{"formula": "diffusion of Zn through the fcc Rh lattice", "xc": "RPBE", "remark": "the same calculation in r2SCAN missed its lab check", "E_m of the substitutional Zn–Rh vacancy pair [eV]": 1.59}